Calculated properties

| Crystal | System | Functional | avg. 1NN radial relaxation around the defect (+ outward, − inward) [Å] | Maximum displacement of a host atom from its unrelaxed position [Å] |
|---|---|---|---|---|
| hexagonal promethium(III) oxide | neutral vacancy on the oxygen sublattice (6-fold site), 30-atom host supercell | r2SCAN meta-GGA | 0.062 | 0.062 |
| PbCl2-type calcium fluoride | neutral vacancy on the fluorine sublattice (4-fold site), 24-atom host supercell | HSE06 hybrid DFT | 0.003 | 0.044 |